First-principles data

Compound  System  Functional  Remark  Result
clean GaN(10-10)  C atom (in C4H10AlO; bonded to 3 H and C; one of 2 alike) of reacted AlMe2(OiPr) (split into C4H10AlO (on Ga and N) and CH3 (on Ga)), coverage 1.01 per nm²  r2SCAN ΔSCF on r2SCAN+rVV10 geometries  its lab check passed, but had no case like this; other products may be lower  C 1s BE (vs. E_vac of the adsorbate-free surface, one-point calibration to experiment) 289.72 eV
AlN(10-10) with one OH on each surface Al atom and one H on each surface N atom  C atom (bonded to 3 H and Al; one of 3 alike) of intact adsorbed AlMe3, coverage 1.08 per nm²  r2SCAN ΔSCF on r2SCAN+rVV10 geometries  its lab check passed, but had no case like this; the surface is metastable, as it has a lower form  C 1s BE (vs. E_vac of the adsorbate-free surface, one-point calibration to experiment) 287.48 eV
bare zinc-blende ZnS(110)  C atom (bonded to 3 H and C) of intact adsorbed acetic acid, coverage 0.82 per nm²  PBEsol ΔSCF on r2SCAN+rVV10 geometries  its lab check passed, but had no case like this  C 1s BE (vs. E_vac of the adsorbate-free surface, one-point calibration to experiment) 291.06 eV
hydroxylated wurtzite ZnO(0001), with 5.6 bridging OH per nm²  C atom (in C5H13InNO; bonded to 3 H and N; one of 2 alike) of the adsorbed product of the step O-InMe(dmp)* + H2O → O-In(OH)(dmp)* + CH4 (earlier: InMe2(dmp) binds at O-H and loses Me as CH4; dmp = 3-dimethylaminopropyl), coverage 0.92 per nm²  PBEsol ΔSCF on r2SCAN+rVV10 geometries  its lab check passed, but had no case like this; the slab has an unscreened polarization field; the slab's own field lowers the top's lines by roughly 0.2 eV against the substrate's; the product may have lower forms  C 1s BE (vs. E_vac of the adsorbate-free surface, one-point calibration to experiment) 289.26 eV
clean β-Si3N4(0001) surface  C atom (in C8H12Pt; bonded to H and 2 C, and to N of the surface) of reacted Pt(MeCp)Me3 (split into C9H15Pt (on N and Si) and H (on N)), coverage 0.67 per nm²  r2SCAN ΔSCF on r2SCAN+rVV10 geometries  its lab check passed, but had no case like this; the surface is metastable, as it has a lower form; other products may be lower  C 1s BE (vs. E_vac of the adsorbate-free surface, one-point calibration to experiment) 291.59 eV
bare Pt(111) surface  C atom (in C6H14NSi; bonded to H, N and 2 C; one of 2 alike) of reacted SiH3(NiPr2) (split into C6H14NSi (on Pt) and 3 × H (on Pt)), coverage 0.94 per nm²  PBEsol ΔSCF on r2SCAN+rVV10 geometries  its lab check passed, but had no case like this; other products may be lower; a charge-transfer final state, so the main line may lie higher  C 1s binding energy (referenced to the Fermi level, calibrated to one measured line) 285.65 eV
hydroxylated hexagonal La2O3(0001), with 10.0 OH per nm²  C atom (in C9H24N3Zr; bonded to 3 H and C; one of 3 alike) of the adsorbed product of the step O-H* + Zr(NEtMe)4 → O-Zr(NEtMe)3* + HNEtMe, coverage 0.83 per nm²  HSE06 ΔSCF on r2SCAN+rVV10 geometries  its lab check passed, but had no case like this; one of several forms of this termination; the surface is metastable, as it has a lower form; the product may have lower forms; a little less sure, as it converged slowly  C 1s BE (vs. E_vac of the adsorbate-free surface, one-point calibration to experiment) 288.87 eV
bare Cu(111) surface  C atom (bonded to 3 C) of intact adsorbed (1,3-cyclohexadiene)(methylcyclopentadienyl)iridium, coverage 0.67 per nm²  PBEsol ΔSCF on r2SCAN+rVV10 geometries  its lab check passed, but had no case like this; partly dissociated, with a bond stretched by over 18%  C 1s binding energy (referenced to the Fermi level, calibrated to one measured line) 284.17 eV
bare Co(0001) surface  C atom (in C4O4W; bonded to O and W; one of 3 alike) of the adsorbed product of the step W(CO)5* → W(CO)4* + CO* (earlier: W(CO)6 dissociates at its bond to CO), coverage 1.19 per nm²  r2SCAN ΔSCF on r2SCAN+rVV10 geometries  its lab check passed, but had no case like this; the product may have lower forms  C 1s binding energy (referenced to the Fermi level, calibrated to one measured line) 285.56 eV
pristine anatase TiO2(101)  C atom (in C6H14N; bonded to H, N and 2 C; C-N 1.47 Å, C-C 1.53 to 1.54 Å) of the adsorbed product of the step SiH3* → SiH2* + H* (earlier: SiH3(NiPr2) dissociates at its bond to NiPr2), coverage 0.86 per nm²  r2SCAN ΔSCF on r2SCAN+rVV10 geometries  its lab check passed, but had no case like this; the product may have lower forms  C 1s BE (vs. E_vac of the adsorbate-free surface, one-point calibration to experiment) 290.77 eV
hydroxylated SnO2(110) surface of rutile carrying 4.7 terminal plus 4.7 bridging OH per nm²  C atom (in CHO2; bonded to H and 2 O) of the adsorbed product of the step OH* + HCOOH → O2CH* + H2O, coverage 0.78 per nm²  r2SCAN ΔSCF on r2SCAN+rVV10 geometries  its lab check passed, but had no case like this; the product may have lower forms; less sure, as electrons probably drifted into a level that the hole pulls down  C 1s BE (vs. E_vac of the adsorbate-free surface, one-point calibration to experiment) 294.00 eV
bare Mo(110) surface  C atom (in C10H24N3W; bonded to N and 3 C; one of 2 alike) of reacted W(NtBu)2(NMe2)2 (split into C10H24N3W (on Mo) and C2H6N (on Mo)), coverage 0.65 per nm²  PBEsol ΔSCF on r2SCAN+rVV10 geometries  its lab check passed, but had no case like this; other products may be lower  C 1s binding energy (referenced to the Fermi level, calibrated to one measured line) 286.18 eV
clean bixbyite In2O3(111) surface  C atom (bonded to 3 H and N; 1.5 Å above the adsorbate-free surface's top heavy atom; one of 2 alike) of intact adsorbed Hf(NEtMe)4, coverage 0.56 per nm²  PBEsol ΔSCF on r2SCAN+rVV10 geometries  its lab check passed, but had no case like this  C 1s BE (vs. E_vac of the adsorbate-free surface, one-point calibration to experiment) 290.90 eV
amorphous Al2O3 with 7.2 OH per nm²  C atom (in C2H6Al; bonded to 3 H and Al; one of 2 alike) of the adsorbed product of the step O-H* + AlMe3 → O-AlMe2* + CH4, coverage 0.90 per nm²  r2SCAN ΔSCF on r2SCAN+rVV10 geometries  its lab check passed, but had no case like this; one small patch, and a learned potential made the glass; the surface is metastable, as it has a lower form; the product may have lower forms  C 1s BE (vs. E_vac of the adsorbate-free surface, one-point calibration to experiment) 288.67 eV
bare W(110) surface  C atom (in C4H10O2P; bonded to 2 H, C and P) of reacted BuPO3H2 (split into C4H10O2P (on W) and OH (on W)), coverage 0.67 per nm²  r2SCAN ΔSCF on r2SCAN+rVV10 geometries  its lab check passed, but had no case like this; other products may be lower  C 1s binding energy (referenced to the Fermi level, calibrated to one measured line) 284.80 eV
Ir(111)-(2×2) with 0.25 ML of O in fcc sites  C atom (bonded to O and Co; one of 4 alike) of intact adsorbed dicobalt hexacarbonyl tert-butylacetylene, coverage 0.98 per nm²  RPBE ΔSCF on r2SCAN+rVV10 geometries  its lab check passed, but had no case like this; at best metastable, as a reacted form is lower; a charge-transfer final state, so the main line may lie higher  C 1s binding energy (referenced to the Fermi level, calibrated to one measured line) 286.24 eV
bare (-111) surface of monoclinic HfO2  C atom (in C9H17N2Zr; bonded to 3 H and N; 1.7 Å above the adsorbate-free surface's top heavy atom; one of 3 alike) of the adsorbed product of the step ZrCp(NMe2)3 → Zr(C5H5)(NMe2)2* + NMe2*, coverage 0.76 per nm²  HSE06 ΔSCF on r2SCAN+rVV10 geometries  its lab check passed, but had no case like this; the product may have lower forms  C 1s BE (vs. E_vac of the adsorbate-free surface, one-point calibration to experiment) 290.73 eV
Si(100)-(2×1), with one Cl on each dimer atom  C atom (in C4H11O3P; bonded to 3 H and C) of reacted BuPO3H2 (bonded to the surface, from which Cl came loose), coverage 0.42 per nm²  r2SCAN ΔSCF on r2SCAN+rVV10 geometries  its lab check passed, but had no case like this; other products may be lower  C 1s BE (vs. E_vac of the adsorbate-free surface, one-point calibration to experiment) 290.23 eV
adsorbate-free Ge(100) with buckled Ge-Ge dimers in a p(2×2) arrangement  C atom (in C2H6N; bonded to 3 H and N; one of 2 alike) of the adsorbed product of the step ZrCp(NMe2)3 → Zr(C5H5)(NMe2)2* + NMe2*, coverage 0.78 per nm²  r2SCAN ΔSCF on r2SCAN+rVV10 geometries  its lab check passed, but had no case like this; the product may have lower forms  C 1s BE (vs. E_vac of the adsorbate-free surface, one-point calibration to experiment) 289.94 eV
Ta2O5 (amorphous, 4.7 surface OH per nm²)  C atom (in C4H10AlO; bonded to H, O and 2 C) of the adsorbed product of the step O-H* + AlMe2(OiPr) → O-AlMe(OiPr)* + CH4, coverage 0.79 per nm²  HSE06 ΔSCF on r2SCAN+rVV10 geometries  its lab check passed, but had no case like this; one small patch, and a learned potential made the glass; the surface is metastable, as it has a lower form; the product may have lower forms  C 1s BE (vs. E_vac of the adsorbate-free surface, one-point calibration to experiment) 290.86 eV
clean p(2×2)-reconstructed Si0.5Ge0.5(100) surface with asymmetric dimers  C atom (bonded to 2 H and C, and to Ge of the surface) of intact adsorbed C2H4, coverage 0.82 per nm²  PBEsol ΔSCF on r2SCAN+rVV10 geometries  one random arrangement of the alloy  C 1s BE (vs. E_vac of the adsorbate-free surface, one-point calibration to experiment) 288.83 eV
dried a-SiO2 slab with a free OH coverage of 1.4 nm⁻² and strained Si exposed at the surface  C atom (bonded to H, 2 C and Zr; one of 5 alike) of intact adsorbed ZrCp(NMe2)3, coverage 0.69 per nm²  HSE06 ΔSCF on r2SCAN+rVV10 geometries  its lab check passed, but had no case like this; one small patch, and a learned potential made the glass; the surface is metastable, as it has a lower form; partly dissociated, with a bond stretched by over 18%; at best metastable, as a reacted form is lower  C 1s BE (vs. E_vac of the adsorbate-free surface, one-point calibration to experiment) 291.32 eV
bare Ru(0001) surface  C atom (in CO; bonded to O, and to Ru of the surface) of the adsorbed product of the step W(CO)6 → W(CO)5* + CO*, coverage 0.99 per nm²  r2SCAN ΔSCF on r2SCAN+rVV10 geometries  its lab check passed, but had no case like this; the product may have lower forms  C 1s binding energy (referenced to the Fermi level, calibrated to one measured line) 285.57 eV
clean, distorted cubic TaN(100) surface  C atom (bonded to 3 H and C; one of 2 alike) of intact adsorbed Ru(EtCp)2, coverage 0.65 per nm²  PBEsol ΔSCF on r2SCAN+rVV10 geometries  its lab check passed, but had no case like this; the thin slab distorts; the surface is metastable, as it has a lower form; a lower magnetic state wasn't used; partly dissociated, with a bond stretched by over 18%; the slab is probably too thin, so it may be 0.4 eV off; a bond of the surface opens; the hole is probably overscreened in this small cell; a charge-transfer final state, so the main line may lie higher  C 1s binding energy (referenced to the Fermi level, calibrated to one measured line) 285.81 eV
clean Cu2O(111)  C atom (bonded to 3 F and C; one of 2 alike) of intact adsorbed hexafluoroacetylacetone (enol), coverage 0.81 per nm²  HSE06 ΔSCF on r2SCAN+rVV10 geometries  its lab check passed, but had no case like this; another termination may be more stable; the surface is metastable, as it has a lower form; includes a rearrangement of the slab; at best metastable, as a reacted form is lower; less sure, as electrons probably drifted into a level that the hole pulls down  C 1s BE (vs. E_vac of the adsorbate-free surface, one-point calibration to experiment) 297.15 eV
clean (010)-oriented NiSi surface (Pnma convention, b shorter than a and c)  C atom (bonded to 3 H and O; one of 4 alike) of intact adsorbed Ti(OMe)4, coverage 0.89 per nm²  r2SCAN ΔSCF on r2SCAN+rVV10 geometries  its lab check passed, but had no case like this; the thin slab distorts; the surface is metastable, as it has a lower form; partly dissociated, with a bond stretched by over 18%  C 1s binding energy (referenced to the Fermi level, calibrated to one measured line) 286.84 eV
surface-hydroxylated m-ZrO2(-111) (4.5 OH_br/nm²)  C atom (bonded to 2 H, O and C; one of 3 alike) of intact adsorbed (3-aminopropyl)triethoxysilane, coverage 0.75 per nm²  PBEsol ΔSCF on r2SCAN+rVV10 geometries  its lab check passed, but had no case like this; a bond of the surface opens  C 1s BE (vs. E_vac of the adsorbate-free surface, one-point calibration to experiment) 291.60 eV
bare GaAs(110)  C atom (bonded to 3 H and C; one of 2 alike) of intact adsorbed iPrOH, coverage 0.74 per nm²  r2SCAN ΔSCF on r2SCAN+rVV10 geometries  its lab check passed, but had no case like this  C 1s BE (vs. E_vac of the adsorbate-free surface, one-point calibration to experiment) 290.24 eV